Calculated properties

## amorphous SiO2 slab terminated with OH at an areal density of 4.1 nm⁻², etch step (*O)2SiF2 + ClF3(g) → (*O)SiF3 + *OClF2 (ClF3 breaking the Si-O back bond; once the site has reacted with 1 HF), at the Si that starts bonded to F at 1.57, F at 1.58, O at 1.60 and O at 1.61 Å, whose 1.61 Å bond breaks, 1.45 nm² cell
r2SCAN+rVV10 results
remark: one patch of a glass that a learned potential made; one site of one small amorphous model; the surface is metastable, as it has a lower form
E_HOMO (slab, before reaction, vs. vacuum): -8.03 eV
lowest unoccupied orbital energy of the initial slab on the absolute vacuum scale: -1.70 eV
change in surface-normal dipole per cell at the TS vs. the pre-reaction surface (outward positive): -0.41 e Å